| crystal | space group | system | theory | remark | surface energy [J/m2] |
|---|---|---|---|---|---|
| CdGa6GeAs8(110) surface | P-42m | - | r2SCAN | - | 0.66 |
| cyclododecasulfur (S) | - | (112) surface | r2SCAN+D4 | - | 0.12 |
| Y9Fe4Ni2(100) surface | P-1 | - | r2SCAN | - | 1.13 |
| LuScVFe3 | P213 | (110) surface | r2SCAN | - | 2.01 |
| LaNdMn2As2Te2(001) surface | Pmm2 | - | r2SCAN+rVV10 | - | 0.46 |
| Si3B22C4(001) surface | P1 | - | r2SCAN | may be polar | 2.71 |
| Ti2VGa(221) surface | Cmcm | - | PBEsol | - | 2.14 |
| Zr3Mn3GaSn4 | P63/mmc | (21-30) surface | r2SCAN | - | 1.36 |
| cubic perovskite KMgH3(210) surface | - | - | r2SCAN | - | 0.59 |
| In2GeS | I-42d | (110) surface | r2SCAN+rVV10 | - | 0.62 |
| Mn3Al | Pm-3m | (110) surface | r2SCAN | - | 1.87 |
| Na2BaSnTe4(110) surface | I-42m | - | r2SCAN+rVV10 | - | 0.34 |